DFT results

crystal	space group	case	method	remark	shortest Au–X distance (X in the first shell) [Å]	first-shell Au bond distance (max.) [Å]
BaAuAg	C2/m	-	DFT (r2SCAN)	-	2.794	2.861
AuCuRb2Cl2Br4	I4/mmm, no. 139	P = 1 GPa	hybrid DFT (HSE06)	doubtful: two programs disagree under PBEsol	2.457	2.457
Mg2Pd5Ag3Au2	Cm	-	DFT (r2SCAN)	-	2.781	2.864